Computed values

amorphous In-Ga-Zn oxide (In:Ga:Zn = 2:1:3), In atom (bonded to 5 O at 2.10 to 2.19 Å), defect-free, quenched sample 7 by HSE06 on r2SCAN geometries (remark: such values missed their lab check, which had only other elements; a learned potential made the glass) => quadrupole coupling C_Q of ¹¹⁵In 274 MHz
amorphous indium zinc oxide with an atomic In:Zn ratio of 1:1, In atom (neighbours O at 2.06, 2.11, 2.14, 2.26 and 2.38 Å; nearest metal In at 3.37 Å; 3.55 Å from the defect) at an O vacancy (charge +2; the missing O was bonded to 4 In; nearest metals In at 2.3 Å, In at 2.5 Å, In at 2.7 Å, In at 2.8 Å and Zn at 3.1 Å) by LAK on r2SCAN geometries (remark: such values missed their lab check, which had only other elements; a learned potential made the glass; includes a lasting rearrangement of the glass) => quadrupole coupling C_Q of ¹¹⁵In 329 MHz, field-gradient asymmetry η 0.75
amorphous indium gallium oxide with an atomic In:Ga ratio of 2:1, In atom (with a share of the trapped electrons; neighbours O at 2.17, 2.21, 2.26, 2.32 and 2.36 Å; nearest metal In at 2.87 Å; 2.81 Å from the defect) at interstitial H (charge -1; as a hydroxyl; nearest metals Ga at 2.4 Å, In at 2.5 Å, In at 2.7 Å, In at 2.7 Å and In at 2.8 Å) by HSE06 on r2SCAN geometries (remark: such values missed their lab check, which had only other elements; a learned potential made the glass; metals trap two of the electrons, and in HSE06 such forms are almost never as stable as charge +1) => quadrupole coupling C_Q of ¹¹⁵In -203 MHz, field-gradient asymmetry η 0.74
amorphous indium zinc oxide with an atomic In:Zn ratio of 2:1, In atom (bonded to 6 O; 3.15 Å from the defect) at an O vacancy (charge +2; the missing O was bonded to 2 In and 2 Zn; nearest metals Zn at 2.1 Å, In at 2.4 Å, Zn at 2.5 Å, In at 2.7 Å and In at 3.2 Å) by LAK on r2SCAN geometries (remark: such values missed their lab check, which had only other elements; a learned potential made the glass) => quadrupole coupling C_Q of ¹¹⁵In -207 MHz
amorphous indium gallium oxide with an atomic In:Ga ratio of 3:1, In atom (bonded to 5 O at 2.11 to 2.22 Å), non-defective cell, melt-quench realization 6 by DFT-r2SCAN (remark: such values missed their lab check, which had only other elements; a learned potential made the glass) => quadrupole coupling C_Q of ¹¹⁵In 203 MHz, field-gradient asymmetry η 0.70
a-In–Ga–Zn–O with cation ratio In:Ga:Zn = 3:1:1, In atom (bonded to 5 O at 2.04 to 2.24 Å), non-defective cell, melt-quench realization 5 by DFT-r2SCAN (remark: such values missed their lab check, which had only other elements; a learned potential made the glass) => quadrupole coupling C_Q of ¹¹⁵In 168 MHz, field-gradient asymmetry η 0.37
a-In–Ga–Zn–O with cation ratio In:Ga:Zn = 2:3:1, In atom (with a share of the trapped electrons; neighbours O at 2.19, 2.19, 2.32 and 2.42 Å; nearest metal Ga at 2.59 Å; 1.88 Å from the defect) at an O vacancy (charge 0; the missing O was bonded to 2 In, 1 Ga and 1 Zn; nearest metals In at 1.9 Å, Ga at 2.2 Å, Zn at 2.4 Å, In at 2.8 Å and Ga at 3.5 Å) by DFT-r2SCAN (remark: such values missed their lab check, which had only other elements; a learned potential made the glass; the sign means little, as η is near 1) => quadrupole coupling C_Q of ¹¹⁵In -226 MHz, field-gradient asymmetry η 0.97
amorphous In-Zn oxide (In:Zn = 1:3), In atom (bonded to 5 O at 2.06 to 2.25 Å), defect-free, quenched sample 7 by DFT-r2SCAN (remark: such values missed their lab check, which had only other elements; a learned potential made the glass; the sign means little, as η is near 1) => quadrupole coupling C_Q of ¹¹⁵In -106 MHz, field-gradient asymmetry η 0.97
amorphous indium zinc oxide with an atomic In:Zn ratio of 5:1, In atom (bonded to 5 O at 2.06 to 2.15 Å), non-defective cell, melt-quench realization 3 by DFT-r2SCAN (remark: such values missed their lab check, which had only other elements; a learned potential made the glass) => quadrupole coupling C_Q of ¹¹⁵In 241 MHz, field-gradient asymmetry η 0.34
a-In–Ga–Zn–O with cation ratio In:Ga:Zn = 10:1:1, In atom (bonded to 6 O; 3.28 Å from the defect) at an O vacancy holding one H (charge -1; as H on metal; the missing O was bonded to 4 In; nearest metals In at 2.0 Å, In at 2.0 Å, In at 2.5 Å, In at 2.5 Å and Zn at 3.4 Å) by LAK on r2SCAN geometries (remark: such values missed their lab check, which had only other elements; a learned potential made the glass; it may ionize in a larger cell; metals trap two of the electrons, and in HSE06 such forms are almost never as stable as charge +1) => quadrupole coupling C_Q of ¹¹⁵In 178 MHz
a-In–Ga–Zn–O with cation ratio In:Ga:Zn = 3:2:1, In atom (bonded to 5 O; to 6 O without the defect; 2.39 Å from the defect) at an O vacancy with one H 2.3 Å away (charge -1; as H on metal; the missing O was bonded to 2 In and 2 Ga; the metals nearest to the vacant site are In at 1.8 Å, Ga at 2.2 Å, In at 2.4 Å, Ga at 2.4 Å and In at 2.8 Å) by HSE06 on r2SCAN geometries (remark: such values missed their lab check, which had only other elements; a learned potential made the glass; metals trap two of the electrons, and in HSE06 such forms are almost never as stable as charge +1) => quadrupole coupling C_Q of ¹¹⁵In 167 MHz
amorphous phase of InGaZnO₄ (3 K/ps quench), In atom (bonded to 4 O and 1 H; to 5 O without the defect; 1.93 Å from the defect) at an O vacancy with one H 2.2 Å away (charge -1; as H on metal; the missing O was bonded to 1 In, 1 Ga and 2 Zn; the metals nearest to the vacant site are Ga at 1.7 Å, Zn at 1.8 Å, Zn at 2.3 Å, In at 2.4 Å and Zn at 2.9 Å) by LAK on r2SCAN geometries (remark: such values missed their lab check, which had only other elements; a learned potential made the glass; metals trap two of the electrons, and in HSE06 such forms are almost never as stable as charge +1) => quadrupole coupling C_Q of ¹¹⁵In 247 MHz
amorphous indium gallium oxide with an atomic In:Ga ratio of 1:2, In atom (bonded to 5 O; 3.87 Å from the defect) at an O vacancy holding one H (charge -1; as H on metal; the missing O was bonded to 3 Ga; nearest metals Ga at 1.6 Å, In at 2.2 Å, Ga at 2.3 Å, Ga at 2.9 Å and Ga at 3.4 Å) by DFT-r2SCAN (remark: such values missed their lab check, which had only other elements; a learned potential made the glass; metals trap two of the electrons, and in HSE06 such forms are almost never as stable as charge +1; the sign means little, as η is near 1) => quadrupole coupling C_Q of ¹¹⁵In 311 MHz, field-gradient asymmetry η 0.93
amorphous indium zinc oxide with an atomic In:Zn ratio of 1:2, In atom (bonded to 6 O; 3.91 Å from the defect) at an O vacancy holding one H (charge +1; as H on metal; the missing O was bonded to 5 Zn; nearest metals Zn at 1.9 Å, Zn at 2.0 Å, Zn at 2.1 Å, Zn at 2.4 Å and Zn at 2.5 Å) by HSE06 on r2SCAN geometries (remark: such values missed their lab check, which had only other elements; a learned potential made the glass; the sign means little, as η is near 1) => quadrupole coupling C_Q of ¹¹⁵In -142 MHz